Simulation summary

[SCAN] K2SeBr6 (Fm-3m): electron effective mass m* = 0.36 m₀
[PBEsol] Hg2MgZnS4 (P3m1), 2 + 2 superlattice: electron effective mass m* = 0.09 m₀
[RPBE] Al2B2N2AsP (P3m1), 2 + 2 superlattice: electron effective mass m* = 0.27 m₀
[GLLB-SC] cubic BaZrO3 (Pm-3m): electron effective mass m* = 0.58 m₀
[PBE+D3(BJ)] Mo2TeSSe2 (R3m), 1 + 1 superlattice: electron effective mass m* = 0.69 m₀
[revPBE+D3(BJ)] Sr2SeSO6 (P-1), 2 + 2 superlattice (remark: doubtful): electron effective mass m* = 1.72 m₀
[PBE] Y4AlInN6 (Pmmm), 1 + 1 superlattice (remark: doubtful): electron effective mass m* = 0.33 m₀
[revPBE] cristobalite-like GeSe2 (I-42d): electron effective mass m* = 0.61 m₀
[GLLB-SC] Sn2TeS3 (C2): electron effective mass m* = 0.39 m₀
[PBE+D3(BJ)] HfCl4 (P2/c): electron effective mass m* = 2.65 m₀
[PBEsol] Ba2F2IBr (P4mm), 1 + 1 superlattice: electron effective mass m* = 0.48 m₀
[AM05] WMoSe2S2 (P-6m2), 4 + 4 superlattice: electron effective mass m* = 0.59 m₀